According to DFT (PBEsol), MnFe$_2$ in C2/m has a density of states within about 0.4 eV of the Fermi level of 1.162 states/eV per atom and a largest spin moment on one atom of 1.451 μB.
At the rVV10 level, Sn$_3$C$_2$Ge in P3m1 shows a density of states within about 0.4 eV of the Fermi level of 0.210 states/eV per atom.
According to WC, PtNi$_6$ in C2/m (FM) has a density of states within about 0.4 eV of the Fermi level of 1.483 states/eV per atom, a spin polarisation near the Fermi level of -56.72 % and a largest spin moment on one atom of 0.683 μB.
According to DFT (PBEsol), Ti2NbCo4Al5 in Pm has a density of states within about 0.4 eV of the Fermi level of 0.791 states/eV per atom.
At the DFT (PBEsol) level, HfVO$_4$ in P-42$_1$m (nonmagnetic calculation) (remark: doubtful) shows a density of states within about 0.4 eV of the Fermi level of 0.573 states/eV per atom.
According to DFT (PBEsol), Ti$_3$MoAl$_8$ in Amm2 (uniaxial [100] strain of +1.5%, laterally clamped) has a density of states within about 0.4 eV of the Fermi level of 0.574 states/eV per atom, an energy relative to the unstrained cell of 1.904 meV/atom and a uniaxial stress, positive in tension of 3.010 GPa.
At the DFT (PBE) level, TiTa$_5$Al$_2$C$_4$ in P3m1 (-2.4% [11-20] uniaxial strain) shows a density of states within about 0.4 eV of the Fermi level of 0.276 states/eV per atom.
At the DFT (PBE) level, Sn7Si5 in P3m1 (at 1.5 GPa) shows a density of states within about 0.4 eV of the Fermi level of 0.190 states/eV per atom.
At the DFT-LDA level, TiHf$_2$NbO$_8$ in Pmmm (remark: doubtful) shows a density of states within about 0.4 eV of the Fermi level of 0.297 states/eV per atom.
According to revTPSS, Co$_4$B$_3$ in C2/c has a density of states within about 0.4 eV of the Fermi level of 0.945 states/eV per atom, a spin polarisation near the Fermi level of -29.13 % and a largest spin moment on one atom of 0.380 μB.
According to WC, Mn$_2$SiO$_4$ in Fd-3m (remark: not the ground state; doubtful) has a density of states within about 0.4 eV of the Fermi level of 0.267 states/eV per atom and a spin polarisation near the Fermi level of 47.92 %.
According to PBE+D3(BJ), Al$_3$B$_5$N$_4$P$_4$ in Cm (-3% [100] uniaxial strain) has a density of states within about 0.4 eV of the Fermi level of 0.143 states/eV per atom, an energy relative to the unstrained cell of 4.765 meV/atom and a uniaxial stress, positive in tension of -4.261 GPa.
At the MS2 level, WHf$_2$SiO$_8$ in P2 shows a density of states within about 0.4 eV of the Fermi level of 0.415 states/eV per atom.
According to DFT (PBE), Mn5CuSe6 in R-3 (remark: not the ground state) has a density of states within about 0.4 eV of the Fermi level of 0.633 states/eV per atom, a spin polarisation near the Fermi level of 11.92 % and a largest spin moment on one atom of 3.953 μB.
According to LAK, La$_5$Sn$_3$ in P6$_3$/mcm ((10-10)-plane biaxial strain: +3%) has a density of states within about 0.4 eV of the Fermi level of 0.898 states/eV per atom.
At the rev-vdW-DF2 level, Ga3B3N4P2 in P3m1 shows a density of states within about 0.4 eV of the Fermi level of 0.240 states/eV per atom.
At the r2SCAN+rVV10 level, Ti$_8$N$_5$ in P-4m2 shows a density of states within about 0.4 eV of the Fermi level of 0.547 states/eV per atom.
According to vdW-DF-cx, Pb2SnNb3O9 in P-3m1 (+2% uniaxial strain along [11-20], other dimensions held) has a density of states within about 0.4 eV of the Fermi level of 0.356 states/eV per atom.
At the TPSS level, HfTi$_7$Si$_7$Ge in Pm shows a density of states within about 0.4 eV of the Fermi level of 0.396 states/eV per atom.
At the DFT-LDA level, Li$_7$Sn$_2$ in Cmmm (+1.5% [010] uniaxial strain) shows a density of states within about 0.4 eV of the Fermi level of 0.165 states/eV per atom.
According to PBE+D3(BJ), CuZnAsCl in Cm (remark: doubtful) has a density of states within about 0.4 eV of the Fermi level of 0.229 states/eV per atom.
According to DFT (PBE), Pd$_4$GeSi in P-6 ((0001)-plane biaxial strain: -1.5%) has a density of states within about 0.4 eV of the Fermi level of 0.214 states/eV per atom.
At the DFT-LDA level, TiIr3O8 in P2/m shows a density of states within about 0.4 eV of the Fermi level of 0.395 states/eV per atom.
According to DFT (PBE), TaV$_4$WC$_6$ in P-6 ((0001)-plane biaxial strain: +1.6%) has a density of states within about 0.4 eV of the Fermi level of 0.878 states/eV per atom.